Computed values

| formula | symmetry | case | method | remark | result |
|---|---|---|---|---|---|
| InGaZnO4 (amorphous, low density, 4.75 g/cm³) | - | Ga atom (neighbours O at 1.82, 1.84, 1.86 and 1.86 Å; nearest metal In at 2.95 Å; 3.3 Å from the defect) at an O vacancy holding one H (charge 0; as H on metal; the missing O was bonded to 2 In and 1 Ga; nearest metals Ga at 1.6 Å, In at 2.3 Å, In at 3.2 Å, Ga at 3.3 Å and In at 3.6 Å) | HSE06 on r²SCAN geometries | a learned potential made the glass; this form is never the stable one in HSE06 | atomic s spin population ρs in the PAW sphere 0.004 electrons; on-site p spin magnetisation within the PAW radius 0.007 electrons; spin-up minus spin-down d occupation in the atom's PAW sphere 0.002 electrons |
| EI fragmentation B(NCO)3 + e⁻ → [NCO]⁺ + B(NCO)2 + 2e⁻ (gas phase) | - | - | PBE0-D3(BJ)//ωB97X-D3(BJ) | not checked against measurements | 0 K thermochemical limit for the reaction 17.26 eV |
| transfer of the CH3C(CH)C(CH2)CH3 ligand from adsorbed Ru(CH3C(CH)C(CH2)CH3) to the Ru(10-11) surface, giving Ru* and CH3C(CH)C(CH2)CH3* | - | - | r²SCAN+rVV10//rev-vdW-DF2 | the same calculation in rev-vdW-DF2 missed its lab check | Ea from the adsorbed reactant 0.41 eV |
| a single Ir adatom on Cu(110) | - | - | r²SCAN+rVV10 | this method missed its lab check on barriers; the adatom is metastable, as it's lower once it enters or rearranges the surface | lowest hopping diffusion barrier 0.527 eV; hopping diffusion barrier along the second easiest direction 2.423 eV; surface exchange barrier 0.266 eV |
| bromellite (BeO) | - | point defect F_O, defects of charge +1, no scattering by free electrons or holes, mean over crystal directions | PBEsol (partly with r²SCAN force constants) + T-matrix and Boltzmann transport | the same calculation in r2SCAN missed its lab check on dopants that give free carriers; the defect's scattering is probably a little low | 300 K lattice thermal conductivity at a defect density of 1E17 cm-3 371 W m-1 K-1; lattice thermal conductivity at room temperature for a defect concentration of 1 × 10¹⁸ cm⁻³ 369 W m-1 K-1; phonon thermal conductivity at room temperature and a defect density of 1 × 10¹⁹ cm⁻³ 350 W m-1 K-1; 300 K lattice thermal conductivity at a defect density of 1E20 cm-3 249 W m-1 K-1; phonon thermal conductivity at room temperature and a defect density of 1 × 10²¹ cm⁻³ 111 W m-1 K-1 |
| 4H-SiC | P63mc | point defect O_i, 4H polytype, charge -1, spin 1/2, about Cs symmetry, nucleus: Si with 1 O at 1.63 Å and 3 C at 1.86 to 1.88 Å, with the most spin | DD-PBE0 on HSE06 geometries | this charge is never the stable one; probably depends on the cell's size | spin-up minus spin-down electron count in the atom's Voronoi cell 0.181 electrons |
| Mo-doped SnO2 (P42/mnm, 6.25% of Sn sites substituted, 1.7×10²¹ cm⁻³) | - | periodic dopants in the neutral charge state, lattice vectors of the r2SCAN-relaxed undoped host, spin-orbit effects omitted | LAK on r²SCAN geometries | not checked against measurements | computed mean energy of the lowest majority-spin Mo d level in the gap (above the valence band edge) 1.23 eV; computed bottom of the lowest majority-spin Mo d level in the gap (above the valence band edge) 1.16 eV; computed top of the lowest majority-spin Mo d level in the gap (above the valence band edge) 1.29 eV; filling of the lowest majority-spin Mo d level in the gap 100 %; share on Mo of the lowest majority-spin Mo d level in the gap 77 % |
| β-Ga2O3 | C2/m | point defect Cr_Ga, charge +2, spin 1/2, on the Ga site with 4 O at a mean 1.84 Å, about Cs symmetry, nucleus: O with 1 Cr at 1.71 Å and 2 Ga at 1.92 to 2.13 Å, 1.71 Å from the atom with the most spin, mean of 2 alike | HSE | - | principal component of A(¹⁷O) with the smallest absolute value 10.0 MHz; intermediate-magnitude principal value of the ¹⁷O hyperfine tensor -15.2 MHz; ¹⁷O principal hyperfine coupling constant (largest in magnitude) 19.4 MHz; A_iso^core(¹⁷O) -1.77 MHz |
| CFCOH adsorbed on Rh(211) | - | - | detailed balance with unit sticking on r²SCAN+rVV10//rev-vdW-DF2 | the same calculation in rev-vdW-DF2 missed its lab check on binding energies; the slab's lower magnetic state isn't used | log10 of the desorption rate constant in s⁻¹ at 200 °C -36.3; log10 of the desorption rate constant in s⁻¹ at 300 °C -26.7; log10 of the desorption rate constant in s⁻¹ at 400 °C -20.0 |
| the gas-phase reaction Si(CH3)3(OC(CH3)(CHC(CH3)(O))) → Si(CH3)3(OH) + CH3C(O)CHCCH2 | - | - | transition-state theory on ωB97M(2)//PBE0-D3(BJ) with Lindemann falloff | the same calculation in ωB97M-V missed its lab check on main-group rates | log₁₀ of the unimolecular rate constant k_uni (s⁻¹) at 300 °C in 100 Pa of N2 -15.5 |
| monoclinic HfO2 | P21/c | point defect Ir_Hf, net spin moment: 1 μB for charge -2, 0 μB for charge -3 | HISS | one charge is never the lowest (negative U); such values missed their lab check | vertical photoluminescence energy for electron capture at charge -2 0.43 eV; E_abs for electron photoemission to the conduction band from q = -3 (vertical) 2.63 eV |
| gas-phase reaction S(OiPr)2 → S(OiPr) + OiPr | - | - | a collision-limit estimate on CCSD(T)//PBE0-D3(BJ) | not checked against measurements | log10 k∞ (s⁻¹), upper bound, 200 °C -9.8; log10 k∞ (s⁻¹), upper bound, 300 °C -4.5; log10 k∞ (s⁻¹), upper bound, 400 °C -0.8 |
| amorphous SiO2 with 4.1 OH/nm² | - | (cyclopentadienyl)trimethoxohafnium adsorbed on a full inhibitor layer of bis(dimethylamino)dimethylsilane (bound by SiMe2(NMe2)2 + H* → SiC4H12N* + C2H7N; 2.1 per nm²), less one molecule per cell,, surface cell area 1.45 nm² | r²SCAN+rVV10 | one patch of a glass that a learned potential made; the reference layer relaxed to a lower form; the slab has a lower form | d(H_ads–O_surf), shortest 2.46 Å; Hf height of the precursor above the pristine layer's top heavy atom -0.1 Å; Bader net charge of the adsorbate 0.01 e |
| nitrogen vacancy near the Si3N4/Si(111) interface | - | 3-coordinated site (all Si) in amorphous Si3N4, 4.2 Å away from interface 2 | TASK | one site in one model; one charge is only metastable; includes a wider rearrangement of the stack; not converged with the cell's size; the same calculation in HSE06 missed its lab check | Et − Ev (0/-1), Si 1.43 eV |
| reaction acac* → CH3C(CH)O* + CH3CO* on Ni/Si-terminated NiSi(111) | - | acac: acetylacetonate | rev-vdW-DF2 | not checked against measurements | ΔrE for separately adsorbed species -0.45 eV |
| gaseous ZrF3Cl⁺ | - | doublet, cation of: chlorotrifluorozirconium | ωB97X-D3(BJ) | - | zero-point energy 0.188 eV; lowest vibrational frequency in the harmonic approximation 46 cm^-1; largest harmonic wavenumber 751 cm^-1 |